First-principles data

copper zirconium sulfide (Cu4ZrS4) (space group I-42m) | r²SCAN+rVV10 | volume 18.1 Å³ per atom
intermetallic Ru2Pt (space group P63/mmc) | r²SCAN+rVV10 | volume 14.0 Å³ per atom